DFT results

When the copper phosphide Cu2P (Fm-3m, No. 225) is calculated with r2SCAN+D3(BJ), the formation energy is -0.1 eV per atom. When the (0 1 0) honeycomb layered Na3SbCo2O6 surface (film 13.6 angstroms in thickness) is calculated with PBEsol, the net magnetic moment is 0.5 μB per atom. When intermetallic Y3Zn2Ga (P-3m1, No. 164) is calculated with r²SCAN, the lattice constant a is 5.040 Å, the lattice constant c is 6.184 Å, the density is 5.703 g/cm³, the mean distance to the nearest neighbour is 3.031 Å and the shortest distance between two atoms is 3.011 Å. We ran HSE06 on the (100) surface of In5GaP6 (C2) (18.5 Å film) and found that its ionization potential is 5.6 eV.